Compound  Symmetry  Theory  Remark  Result
K3PmSm2Se6  C2/m  r²SCAN+rVV10 shifted to the HSE06 gap  4f levels left out  direct optical absorption onset E_onset at 1 μm⁻¹ 3.30 eV; computed offset of the absorption onset above the band gap 0.66 eV; direct optical absorption onset E_onset at 10 μm⁻¹ 3.42 eV; direct absorption coefficient at 589 nm 0.00 per μm; ideal solar conversion efficiency of a 0.5 micron thick PV cell without phonon-assisted absorption 1.8 %
iron(III) arsenate  Pmn21  HSE06  -  computed energy gap 3.69 eV
TiCo3B2  P6/mmm  r2SCAN  -  absorption cross section per unit volume of a small sphere in water from 400 to 700 nm 14 μm²/μm³; absorption cross section per unit volume of a small sphere in water from 700 to 1350 nm 3.8 μm²/μm³
La2Ag3ZnAl4  P-4m2  r2SCAN  -  shortest Ag–Al bond length 2.57 Å; shortest Zn–Al bond length 2.62 Å; shortest La–Al bond length 3.37 Å
ordered CaRh2Sb1.5As0.5  P-4m2  r2SCAN  -  unscreened Drude ħω_p 3.58 eV; lowest principal unscreened plasma frequency 1.75 eV; first (lowest) plasmon energy 16.42 eV; localized surface plasmon resonance quality factor −ε_1/ε_2 at 633 nm 0.39; solar absorptance at zero transmittance 43 %; daylight transmission at 10 nm thickness 40 %
Sb2O2(Se2O5)(SeO3)2  Pc  r2SCAN  -  E_form -0.97 eV/atom
Na2AuAsI6  R3  r²SCAN+rVV10  -  E_above_hull 62 meV atom⁻¹; E_coh per atom 2.40 eV/atom; D_calc 5.08 g/cm³; formation enthalpy with spin-orbit coupling -0.596 eV/atom
CaAu2ZnAl  I-4m2  r2SCAN  -  absorption cross section per unit volume of a small sphere in water from 400 to 700 nm 26 μm²/μm³; absorption cross section per unit volume of a small sphere in water from 700 to 1350 nm 3.4 μm²/μm³